Computed values

wurtzite Al0.67Sc0.33N with 8.33% Hf on the cation sublattice and 8.33% C on the anion sublattice (0 GPa, Al28Sc16Hf4C4N44 quasirandom supercell, single configuration, one polar domain) was studied in r²SCAN+rVV10, where its frozen-ion piezoelectric stress coefficient e33 equals -0.46 C/m2, its internal-strain contribution to the piezoelectric constant e33 equals 3.50 C/m2 and its frozen-ion elastic constant C33 equals 349 GPa.